First-principles data

Compound	Symmetry	Case	Theory	DOS within ~0.4 eV of E$_F$ [states/eV per atom]
NbW2MoSi8	P2/m	+1% biaxial strain in the (010) plane	LDA (VWN)	0.215